Simulation summary

compound & system & functional & remark & result \\
\hline
amorphous form of InGaZnO$_4$ & O atom (bonded to 2 In and 2 Ga; 3.71 Å from the defect) at an O vacancy holding two H (charge +2; as one H on metal and a hydroxyl; the missing O was bonded to 3 In and 1 Zn; nearest metals In at 1.8 Å, Zn at 2.0 Å, In at 2.4 Å, In at 2.6 Å and Ga at 3.5 Å) & HSE06 on r²SCAN geometries & such values missed their lab check; a learned potential made the glass; includes a lasting rearrangement of the glass & quadrupole coupling C_Q of ¹⁷O -2.03 MHz \\
gaseous SbHF & name: fluorohydridoantimony & ωB97X-D3(BJ) & - & Sb-H distance 1.711 Å; Sb-F distance 1.922 Å; F-Sb-H angle 93 degrees \\
SiO$_2$(101) surface (α-cristobalite) bearing 4.9 OH/nm² as single silanols & reaction O-SiMe2(NMe2)* + O3 → O-SiMe(NMe2)(CH2-OOOH)* (oxidant's insertion; following O-H* + SiMe2(NMe2)2 → O-SiMe2(NMe2)* + HNMe2; the grafted Si is bonded to one O of the surface), 1.63 nm² supercell & RPBE//r²SCAN+rVV10 & not checked against measurements & reaction energy (from the separated reactants to the product) -0.84 eV; reaction energy (from the separated reactants to the product, at the best site found) -1.17 eV \\
the gas-phase dissociative ionization e⁻ + GeF4(thf) → GeF3(thf) + F⁺ + 2 e⁻ & thf: tetrahydrofuran & ωB97M-V//ωB97X-D3(BJ) & not checked against measurements & thermochemical threshold energy at 0 K 22.67 eV \\
ZrO$_2$:Ca (Pca2₁, 3.12% cation-site substitution, 1.56% of O sites vacant for charge balance) & Zr$_{31}$CaO$_{63}$ SQS (one configuration), (001) film strained biaxially by +1%, collective polarization reversal, anions crossing the cation planes, Pbcm-mediated & r²SCAN+rVV10 & not checked against measurements & switching barrier 135.5 meV per formula unit; energy of the reversed state relative to the start, with the dopants left in place 0.0 meV per formula unit; spontaneous polarization (half the charge switched along c) 66.4 μC/cm² \\
pristine Ru(0001) & reaction [C5H6O2]H* + Ru(EtCp)(dmpd) → [C5H6O2]Ru(EtCp)* + Hdmpd (Ru(EtCp)(dmpd) = (2,4-dimethylpentadienyl)(ethylcyclopentadienyl)ruthenium) at a full inhibitor layer of acetylacetone (enol) (bound by Hacac → C5H7O2* + ½ H2; 2.5 per nm²), less one molecule per cell,, 1.57 nm² surface unit cell, gas-phase pressure of 10 Pa & transition-state theory on optB88-vdW//r²SCAN+rVV10 & not checked against measurements; the product can fall back, so it assumes a further step that takes 1 s; with estimated vibrations & log10 of the net rate per site in s⁻¹, ignoring competing reactions (150 °C) -13.5; log10 of the net rate per site in s⁻¹, ignoring competing reactions (250 °C) -13.6; log10 of the net rate per site in s⁻¹, ignoring competing reactions (350 °C) -12.1 \\
dissociative electron attachment to gas-phase BaCl yielding Cl⁻ and Ba & - & B2GP-PLYP-D3(BJ)//ωB97X-D3(BJ) & not checked against measurements & thermochemical threshold energy at 0 K 1.16 eV \\
amorphous Ta2O5 with 4.7 OH per nm² & reaction O-H* + Ru(EtCp)2 → O-Ru(EtCp)* + EtCpH (Ru(EtCp)2 = bis(ethylcyclopentadienyl)ruthenium) at a full inhibitor layer of aniline (bound by aniline + OH* → C6H6N* + H2O; 3.9 per nm²), less one molecule per cell,, 1.27 nm² cell & HSE06-D3(BJ)//r²SCAN+rVV10 & not checked against measurements; from a constrained structure, not a true saddle; one patch of a glass that a learned potential made; the slab has a lower form & transition-state energy (relative to the separated reactants) 0.50 eV; shift of the transition-state energy by the inhibitor (inhibited less uninhibited surface, each at its best site) 0.40 eV \\